Simulation summary

ordered Ga2Te1.5S0.5Se (Cm) was studied in r2SCAN meta-GGA (remark: doubtful: the cell and its end members may not have kept one structure), where its excess enthalpy over a mechanical mixture of I41md Ga2S2Se and I41md Ga2Te2Se equals 6.843 meV atom⁻¹.